r2SCAN+SOC run on Y3AgGa12 [P4/mmm], neutral Ag-on-Y antisite (site 2 of 2), 32-atom cell, from the pure elements (remark: doubtful: it includes the strain energy of another functional's geometry) finished: ΔE_f = 3.2 eV